| Formula | Space group | System | Theory | Result |
|---|---|---|---|---|
| orthorhombic Li6NBr3 | Ibca, orthorhombic | H_i | hybrid DFT (HSE06) | transition level ε(1-/1+) measured from the VBM 2.55 eV; transition level ε(1-/1+) measured down from the CBM 0.93 eV |
| monoclinic Zn2MgSe3 | Cc, monoclinic | Al_Zn, 4a position with (x, y, z) = (0.0, 0.42, 0.0) | DD-RSH-CAM | transition level ε(0/1+) measured from the VBM 3.48 eV; transition level ε(0/1+) measured down from the CBM 0.03 eV |
| orthorhombic ZnCd2O3 | Imm2, orthorhombic | Li_Zn | hybrid DFT (HSE06) | transition level ε(1-/1+) measured from the VBM 0.37 eV; transition level ε(1-/1+) measured down from the CBM 0.89 eV |
| tetragonal ZnSr2N2 | I4/mmm, tetragonal | Zn_N | DD-RSH-CAM | transition level ε(0/1+) measured from the VBM 1.54 eV; transition level ε(0/1+) measured down from the CBM 0.45 eV; transition level ε(1-/0) measured from the VBM 1.75 eV; transition level ε(1-/0) measured down from the CBM 0.23 eV |